Calculated properties

Q: What does ωB97M-V//r²SCAN+rVV10 give for W(NtBu)2(NMe2)2 adsorbed on hydroxylated anatase TiO2(001), with 4.7 terminal OH per nm² (molecular adsorption, coverage 0.39 nm⁻²) (remark: not checked against measurements; the real surface's reconstruction is left out)?
A: The adsorbate binding energy Eb (more negative = stronger binding) is -2.05 eV.

Q: What does RPBE-D3//r²SCAN+rVV10 give for SiMe3(NHSiMe3) adsorbed on fluorinated monoclinic HfO2(-111), with 18.3 F per nm² (molecular adsorption, coverage 0.76 nm⁻²) (remark: not checked against measurements; the surface is metastable, as it has a lower form; a bond of the surface opens)?
A: The adsorbate binding energy Eb (more negative = stronger binding) is -0.66 eV.

Task: estimate the HSE06-D3//r²SCAN+rVV10 result for CF3 adsorbed on α-cristobalite SiO2(101) with 2.4 OSiMe3 and 2.4 OH per nm² (coverage 0.61 per nm², intact) (remark: not checked against measurements; one of several forms of this termination; at best metastable, as a reacted form is lower in r2SCAN+rVV10).
Answer: adsorbate binding energy Eb (more negative = stronger binding) -0.18 eV

Q: What does RPA@PBEsol//r²SCAN+rVV10 give for the H2O/β-Si3N4(10-10) adsorption system with site densities of 4.5 per nm² for NH2 and 4.5 per nm² for NH (molecular adsorption, coverage 0.76 nm⁻²) (remark: not checked against measurements)?
A: The adsorbate binding energy Eb (more negative = stronger binding) is -0.44 eV.

Q: What does ωB97M-V//r²SCAN+rVV10 give for In(NMe2)3 adsorbed on amorphous InGaZnO4 with 6.9 OH per nm² (molecular adsorption, coverage 0.86 nm⁻²) (remark: not checked against measurements; one small patch, and a learned potential made the glass; counts from the monomer, though the vapour can be largely dimers; the surface is metastable, as it has a lower form)?
A: The adsorbate binding energy Eb (more negative = stronger binding) is -3.34 eV.

Q: What does optB88-vdW//rev-vdW-DF2 give for SiHF3 on Si-terminated NbSi2(10-12) (remark: the same calculation in rev-vdW-DF2 missed its lab check; some starts fell apart, so it may be short-lived)?
A: The adsorption energy ΔE_ads (exothermic negative) is -0.30 eV and the reaction energy to form it from the gases HF, SiH4 and H2 is -4.37 eV.

Task: estimate the RPBE//rev-vdW-DF2 result for CH3OH(ads) on F-precovered Mo(110) with an F areal density of 10.7 × 10^14 cm⁻² (slab area 1.12 × 10⁻¹⁴ cm² per cell) (remark: the same calculation in rev-vdW-DF2 missed its lab check on clean surfaces; the layer rearranges into a lower form than its reference).
Answer: adsorption energy ΔE_ads (exothermic negative) 0.01 eV and shift in adsorption energy vs. the clean surface (positive if weaker) 0.28 eV

Task: estimate the RPBE//rev-vdW-DF2 result for H2(ads) on Si-terminated t-MoSi2(112) with preadsorbed Si (16.9 nm⁻²) (slab area 1.24 × 10⁻¹⁴ cm² per cell) (remark: the same calculation in rev-vdW-DF2 missed its lab check on clean surfaces; the surface itself rearranges; the layer rearranges into a lower form than its reference; the layer has a lower arrangement that the search missed).
Answer: adsorption energy ΔE_ads (exothermic negative) 0.04 eV and shift in adsorption energy vs. the clean surface (positive if weaker) 0.02 eV

Task: estimate the RPBE-D3//r²SCAN+rVV10 result for TaF5 adsorbed on Si(100)-(2×1), with one H on each dimer atom (coverage 0.85 per nm², intact) (remark: not checked against measurements; counts from the monomer, though the vapour can be largely dimers).
Answer: adsorbate binding energy Eb (more negative = stronger binding) -0.40 eV

Task: estimate the r²SCAN+rVV10 result for MeOH adsorbed on TiN(111), with a full layer of O in the places of the next N, and H on one O in three (molecular adsorption, coverage 1.08 nm⁻²) (remark: not checked against measurements; an idealized termination).
Answer: adsorbate binding energy Eb (more negative = stronger binding) -0.71 eV

Task: estimate the vdW-DF2 result for HCHO adsorbed on the bare (111) facet of Cu (molecular adsorption, coverage 1.14 nm⁻²) (remark: the same calculation in r2SCAN+rVV10 missed its lab check).
Answer: adsorbate binding energy Eb (more negative = stronger binding) -0.23 eV

Task: estimate the rev-vdW-DF2//r²SCAN+rVV10 result for TaF5 on Si0.5Ge0.5(100)-(2×1):H, one H on every dimer atom (molecular adsorption, coverage 0.82 nm⁻²) (remark: not checked against measurements; one random arrangement of the alloy; counts from the monomer, though the vapour can be largely dimers).
Answer: adsorbate binding energy Eb (more negative = stronger binding) -0.51 eV

Task: estimate the RPBE//rev-vdW-DF2 result for SiCl3F on Si-terminated CoSi2(111) (remark: the same calculation in rev-vdW-DF2 missed its lab check).
Answer: adsorption energy ΔE_ads (exothermic negative) 0.22 eV and formation energy referenced to gas-phase HF, SiH4, HCl and H2 -3.00 eV

Task: estimate the RPBE-D3//r²SCAN+rVV10 result for Cl adatom on clean GaP(110) (surface coverage 0.80 /nm²) (remark: the same calculation in r2SCAN+rVV10 missed its lab check).
Answer: adsorbate binding energy Eb (more negative = stronger binding) -2.37 eV and adsorption energy with respect to 1/2 Cl2(g) -1.07 eV

Q: What does rev-vdW-DF2 give for cyclo[C(CH2CH3)(SiCl3)CHCHCHCH] adsorbed on Ni/Si-terminated NiSi(111) (remark: this method missed its lab check)?
A: The adsorption energy ΔE_ads (exothermic negative) is -1.78 eV and the formation energy referenced to gas-phase CH4, SiH4, HCl and H2 is 2.87 eV.

Task: estimate the RPBE-D3//r²SCAN+rVV10 result for HfCl4 adsorbed on amorphous Ta2O5 with 4.7 OH per nm² (coverage 0.79 per nm², intact) (remark: not checked against measurements; distant slab atoms move, so it may depend on the cell's size; one small patch, and a learned potential made the glass; the surface is metastable, as it has a lower form).
Answer: adsorbate binding energy Eb (more negative = stronger binding) -1.64 eV